- Li2BaSrP2 (Imm2): MS2 (remark: doubtful: it includes the strain energy of another functional's geometry) mixing enthalpy with respect to P63/mmc LiBaP and P63/mmc LiSrP 11.83 meV atom⁻¹